tetragonal Zr2Ni2GaBi (I-42d), (001) face, Zr-terminated, with GaBi beneath, from the bulk band edges by DFT (r2SCAN) => CBM depth below vacuum 3.65 eV